Simulation summary

Within r2SCAN+rVV10, a Cl adatom on Ir(111) is found to have a nearest Ir neighbor distance at the minimum-energy binding site of 2.49 Å, a height h at the preferred adsorption site, above the top atom of the clean surface of 1.92 Å, a Bader charge at the lowest-energy site of -0.37 e, an unsigned Hirshfeld spin moment of the adatom in its ground-state adsorption site of 0.00 μB and an energy of the hcp hollow relative to the fcc hollow of 0.148 eV.